DFT results

Calculations on ordered Sr2Zn0.5Mg0.5 (P4/mmm) with HSE12s (remark: without LO-TO splitting) yield a highest phonon wavenumber at q = 0 (without LO–TO splitting) of 164 cm^-1.
With HSE06, we obtain for HfTa2S4Se2 (P-3m1) a calculated energy gap of 0.00 eV.